| Formula | Symmetry | Case | Theory | Result | experiment |
|---|---|---|---|---|---|
| ZnTe | - | start: PBE | G0W0 from PBE | smallest vertical band gap at the G_0W_0(PBE) level 2.35 eV; E$_{g}$^dir − E$_{g}$ (G₀W₀, PBE starting point) 0.00 eV | band gap 2.26 eV (298 K) |
| Bi$_{2}$ZnPdO$_{6}$ | C2/c | - | r2SCAN meta-GGA | formation enthalpy -1.1 eV atom⁻¹ | - |
| Lu3CSb | Pm-3m | - | r2SCAN meta-GGA | volumetric mass density 10.43 g cm⁻³; energy above the lowest-energy combination of other phases 63 meV/atom; cohesive energy E$_{c}$ 5.36 eV atom⁻¹; DOS(E$_{F}$) 0.50 per eV per atom | - |
| Ba$_{2}$IrC$_{2}$ | P$\bar{3}$m1 | - | DFT (PBE) | net magnetic moment μ 0.0 μ_B/atom | - |
| Ca$_{3}$Cu$_{2}$O$_{4}$Cl$_{2}$ | I4/mmm | - | optB86b-vdW | volumetric mass density 4.06 g cm⁻³; energy above the lowest-energy combination of other phases 0 meV/atom; DOS(E$_{F}$) 0.14 per eV per atom | - |
| Li$_{2}$CdGeO$_{4}$ | I$\bar{4}$2m | - | r2SCAN meta-GGA | volumetric mass density 4.80 g cm⁻³; energy above the lowest-energy combination of other phases 12 meV/atom; cohesive energy E$_{c}$ 4.36 eV atom⁻¹ | - |
| Rh3In2Se2 | R-3m | - | isotropic Eliashberg theory in r2SCAN | isotropic Eliashberg T$_{c}$ 0.9 K | - |
| BaHBO2 | P21/c | - | r2SCAN meta-GGA | volumetric mass density 4.28 g cm⁻³; energy above the lowest-energy combination of other phases 45 meV/atom; cohesive energy E$_{c}$ 5.50 eV atom⁻¹ | - |
| Na$_{2}$SO$_{4}$·H$_{2}$O | Pmn2$_{1}$ | - | DFT (PBEsol) | lowest principal piezoelectric d coefficient (E ∥ polar axis) -4.3 pC/N; highest piezoelectric coupling k² for thickness-shear vibration 3.5 %; largest transverse piezoelectric stress coefficient e$_{31}$,f of a film clamped in plane 0.28 C/m²; (e$_{31}$,f²/ε)_max 1.5 GPa | - |
| Ba$_{2}$LaSbO$_{6}$ | R$\bar{3}$ | - | r2SCAN meta-GGA | net magnetic moment μ 0.0 μ_B/atom | - |
| AuInO$_{2}$ | I$\bar{4}$2d | - | HSE06 with spin-orbit coupling | E$_{g}$ (HSE06+SOC) 0.00 eV; E$_{inv}$ (HSE06, negative for inverted bands) -1.38 eV | - |
| Pt2SeS3 | P63mc | - | r2SCAN+rVV10 | net magnetic moment μ 0.0 μ_B/atom | - |
| Zr$_{2}$SiN | P6$_{3}$/mmc | - | r2SCAN meta-GGA | r2SCAN electron-phonon resistivity at room temperature in the lowest-resistivity direction 23.65 μΩ-cm; ρ$_{max}$/ρ$_{min}$ over crystal directions in r2SCAN 1.89; electrical resistivity due to phonon scattering at 77 K, calculated with Ziman's formula and the r2SCAN functional 4.33 μΩ-cm; phonon-limited temperature coefficient of resistivity α (r2SCAN, 300 K) 0.379 % per K; Drude relaxation time at room temperature (r2SCAN) 5.5 fs; r2SCAN plasma frequency 5.63 eV | - |
| Rb$_{2}$SrP$_{2}$O$_{7}$ | C2/c | - | r2SCAN meta-GGA | net magnetic moment μ 0.0 μ_B/atom | - |
| BaInGa$_{3}$ | I$\bar{4}$m2 | - | r2SCAN meta-GGA | volumetric mass density 6.33 g cm⁻³; energy above the lowest-energy combination of other phases 18 meV/atom; cohesive energy E$_{c}$ 3.08 eV atom⁻¹; DOS(E$_{F}$) 0.17 per eV per atom | - |
| MgHg2Cd3Zn2 | Amm2 | - | r2SCAN, from the optical spectrum | ω$_{p}$,intra 7.39 eV | - |
| GeWO$_{4}$ | Cc | - | r2SCAN+D4 | V/N 13 Å³ per atom | - |
| LiTiNi$_{2}$ | Fm$\bar{3}$m | - | r2SCAN meta-GGA | net magnetic moment μ 0.0 μ_B/atom | - |
| L12 LuAl$_{3}$ | Pm$\bar{3}$m | - | r2SCAN meta-GGA | room-temperature resistivity 7 μΩ-cm | - |
| rock-salt LaP | Fm$\bar{3}$m | - | HSE06 hybrid DFT | net magnetic moment μ 0.0 μ_B/atom | - |
| CaSn$_{4}$ | I4/m | - | r2SCAN meta-GGA | net magnetic moment μ 0.0 μ_B/atom | - |
| SrPd2Si2 | P4/nmm | - | r2SCAN meta-GGA | formation enthalpy -0.7 eV atom⁻¹ | - |
| scheelite-type CaWO$_{4}$ | - | gap: HSE06 | the Bethe-Salpeter equation (on r2SCAN's bands, from HSE06's gap) | first bright exciton energy (based on the HSE06 gap) 4.47 eV | - |
| Bi2OTe2 | R-3m | - | r2SCAN+rVV10 | formation enthalpy -0.4 eV atom⁻¹ | - |